Simulation summary

Task: estimate the TASK result for an O vacancy near the interface of amorphous HfO2 on amorphous InGa3Zn2O8 (2.0 Å into the amorphous HfO2 from interface 1) (remark: one site in one model; one charge is only metastable; includes a wider rearrangement of the stack; a lower structure may be missing; the same calculation in HSE06 missed its lab check).
Answer: ε(+2/+1) − E_VBM, a-InGa₃Zn₂O₈ 4.75 eV and ε(+2/0) − E_VBM, a-InGa₃Zn₂O₈ 4.06 eV

Q: What does HISS give for O vacancy with added N near the amorphous Al₂O₃/amorphous InGa₃Zn₂O₈ interface (0.8 Å into the a-InGa₃Zn₂O₈ from interface 2) (remark: one site in one model; the glass itself may hold the carrier; the same calculation in HSE06 missed its lab check)?
A: The ε(+1/-1) − E_VBM, a-InGa₃Zn₂O₈ is 2.95 eV.